non-crystalline Ga-Zn oxide of metal composition Ga:Zn = 5:1, O atom (bonded to 2 Ga and 1 Zn at 1.84 to 1.97 Å), no defects, quench #4 | LAK on r2SCAN geometries (remark: such values missed their lab check; a learned potential made the glass) | ¹⁷O quadrupolar coupling constant C_Q: 5.24 MHz
amorphous In-Ga-Zn-O (In:Ga:Zn = 4:2:3), O atom (neighbours Ga at 1.93 Å (which has 5 O), In at 2.12 Å (6 O), In at 2.27 Å (5 O), Zn at 2.31 Å (4 O); 2.5 Å from the defect) at an O vacancy with one H 2.8 Å away (charge -1; as H on metal; the missing O was bonded to 3 In; the metals nearest to the vacant site are In at 1.9 Å, In at 2.0 Å, In at 2.5 Å, In at 3.1 Å and In at 3.2 Å) | HSE06 on r2SCAN geometries (remark: such values missed their lab check; a learned potential made the glass; metals trap two of the electrons, and in HSE06 such forms are almost never as stable as charge +1; the sign means little, as η is near 1) | ¹⁷O quadrupolar coupling constant C_Q: -2.54 MHz | asymmetry parameter η of the electric field gradient tensor: 0.84
amorphous In-Ga-Zn-O (In:Ga:Zn = 1:1:4), O atom (bonded to 4 Zn; 3.85 Å from the defect) at an O vacancy (charge 0; the missing O was bonded to 1 Ga and 2 Zn; nearest metals Ga at 1.5 Å, Zn at 1.7 Å, Zn at 2.2 Å, Zn at 3.1 Å and Zn at 3.2 Å) | HSE06 on r2SCAN geometries (remark: such values missed their lab check; a learned potential made the glass; the sign means little, as η is near 1) | ¹⁷O quadrupolar coupling constant C_Q: -2.19 MHz
amorphous In-Ga-Zn oxide (In:Ga:Zn = 1:4:1), O atom (bonded to 1 In, 1 Ga and 1 Zn at 1.91 to 2.44 Å), defect-free, quenched sample 3 | LAK on r2SCAN geometries (remark: such values missed their lab check; a learned potential made the glass) | ¹⁷O quadrupolar coupling constant C_Q: 4.92 MHz
non-crystalline In-Zn oxide of metal composition In:Zn = 2:1, O atom (bonded to 4 In; 2.98 Å from the defect) at an O vacancy (charge 0; the missing O was bonded to 4 In; nearest metals In at 1.7 Å, In at 2.4 Å, In at 2.5 Å, In at 2.8 Å and Zn at 3.7 Å) | r2SCAN meta-GGA (remark: such values missed their lab check; a learned potential made the glass; includes a lasting rearrangement of the glass) | ¹⁷O quadrupolar coupling constant C_Q: 2.68 MHz | asymmetry parameter η of the electric field gradient tensor: 0.70
non-crystalline Ga-Zn oxide of metal composition Ga:Zn = 1:2, O atom (bonded to 1 Ga and 2 Zn; 3.88 Å from the defect) at an O vacancy holding one H (charge +1; as H on metal; the missing O was bonded to 1 Ga and 3 Zn; nearest metals Ga at 1.8 Å, Zn at 2.3 Å, Zn at 2.4 Å, Zn at 2.5 Å and Zn at 3.6 Å) | LAK on r2SCAN geometries (remark: such values missed their lab check; a learned potential made the glass) | ¹⁷O quadrupolar coupling constant C_Q: 5.03 MHz
non-crystalline In-Zn oxide of metal composition In:Zn = 5:1, O atom (bonded to 4 In at 2.11 to 2.19 Å), no defects, quench #3 | LAK on r2SCAN geometries (remark: such values missed their lab check; a learned potential made the glass; the sign means little, as η is near 1) | ¹⁷O quadrupolar coupling constant C_Q: 1.29 MHz
non-crystalline In-Zn oxide of metal composition In:Zn = 1:2, O atom (bonded to 1 In and 3 Zn; 3.85 Å from the defect) at interstitial H (charge -1; as H on metal; nearest metals Zn at 1.6 Å, Zn at 1.9 Å, In at 2.2 Å, Zn at 3.0 Å and In at 3.4 Å) | HSE06 on r2SCAN geometries (remark: such values missed their lab check; a learned potential made the glass; usually not the lowest form at this charge) | ¹⁷O quadrupolar coupling constant C_Q: 1.62 MHz
amorphous In-Ga-Zn-O (In:Ga:Zn = 3:1:1), O atom (bonded to 3 In and 1 Zn; 2.91 Å from the defect) at interstitial H (charge +1; as a hydroxyl; nearest metals Zn at 2.4 Å, Zn at 2.4 Å, In at 2.7 Å, In at 2.9 Å and Ga at 3.0 Å) | r2SCAN meta-GGA (remark: such values missed their lab check; a learned potential made the glass) | ¹⁷O quadrupolar coupling constant C_Q: -0.98 MHz | asymmetry parameter η of the electric field gradient tensor: 0.43
amorphous In-Ga oxide (In:Ga = 2:1), O atom (bonded to 2 In and 1 Ga; 3.61 Å from the defect) at an O vacancy (charge 0; the missing O was bonded to 2 In and 2 Ga; nearest metals In at 1.8 Å, Ga at 1.8 Å, In at 2.1 Å, Ga at 2.3 Å and Ga at 3.7 Å) | HSE06 on r2SCAN geometries (remark: such values missed their lab check; a learned potential made the glass) | ¹⁷O quadrupolar coupling constant C_Q: 4.98 MHz
non-crystalline Ga-Zn oxide of metal composition Ga:Zn = 1:5, O atom (bonded to 2 Ga and 1 Zn; 2.66 Å from the defect) at interstitial H (charge -1; as H on metal; nearest metals Zn at 1.6 Å, Ga at 1.7 Å, Ga at 3.1 Å, Zn at 3.2 Å and Zn at 3.4 Å) | r2SCAN meta-GGA (remark: such values missed their lab check; a learned potential made the glass; usually not the lowest form at this charge; the sign means little, as η is near 1) | ¹⁷O quadrupolar coupling constant C_Q: 4.76 MHz | asymmetry parameter η of the electric field gradient tensor: 0.92
amorphous In-Ga-Zn oxide (In:Ga:Zn = 2:1:3), O atom (bonded to 1 In, 1 Ga and 2 Zn; 3.53 Å from the defect) at an O vacancy (charge +2; the missing O was bonded to 2 Ga and 1 Zn; nearest metals Ga at 1.4 Å, Zn at 2.2 Å, Ga at 2.5 Å, Zn at 2.7 Å and Zn at 2.8 Å) | r2SCAN meta-GGA (remark: such values missed their lab check; a learned potential made the glass; includes a lasting rearrangement of the glass) | ¹⁷O quadrupolar coupling constant C_Q: 4.46 MHz | asymmetry parameter η of the electric field gradient tensor: 0.47
non-crystalline In-Ga oxide of metal composition In:Ga = 1:5, O atom (bonded to 1 In and 2 Ga; 3.37 Å from the defect) at interstitial H (charge +1; as a hydroxyl; nearest metals Ga at 2.4 Å, Ga at 2.5 Å, Ga at 2.6 Å, Ga at 3.0 Å and Ga at 3.4 Å) | HSE06 on r2SCAN geometries (remark: such values missed their lab check; a learned potential made the glass) | ¹⁷O quadrupolar coupling constant C_Q: 6.65 MHz
amorphous In-Ga-Zn-O (In:Ga:Zn = 1:1:2), O atom (bonded to 1 In, 1 Ga and 1 Zn; 3.34 Å from the defect) at an O vacancy (charge 0; the missing O was bonded to 2 In, 1 Ga and 1 Zn; nearest metals Ga at 1.6 Å, In at 1.9 Å, Zn at 2.3 Å, In at 2.7 Å and Ga at 3.0 Å) | HSE06 on r2SCAN geometries (remark: such values missed their lab check; a learned potential made the glass; includes a lasting rearrangement of the glass) | ¹⁷O quadrupolar coupling constant C_Q: 5.85 MHz
amorphous In-Ga-Zn-O (In:Ga:Zn = 2:3:1), O atom (bonded to 2 In and 1 Zn; 2.43 Å from the defect) at an O vacancy holding two H (charge +2; as one H on metal and a hydroxyl; the missing O was bonded to 2 In and 1 Ga; nearest metals Ga at 1.8 Å, In at 2.1 Å, In at 2.5 Å, Ga at 2.9 Å and Zn at 3.1 Å) | HSE06 on r2SCAN geometries (remark: such values missed their lab check; a learned potential made the glass) | ¹⁷O quadrupolar coupling constant C_Q: 5.76 MHz
a-Ga2O3, O atom (bonded to 3 Ga; 3.27 Å from the defect) at interstitial H (charge +1; as a hydroxyl; nearest metals Ga at 2.5 Å, Ga at 2.5 Å, Ga at 2.8 Å, Ga at 2.9 Å and Ga at 3.2 Å) | HSE06 on r2SCAN geometries (remark: such values missed their lab check; a learned potential made the glass; includes a lasting rearrangement of the glass) | ¹⁷O quadrupolar coupling constant C_Q: -5.20 MHz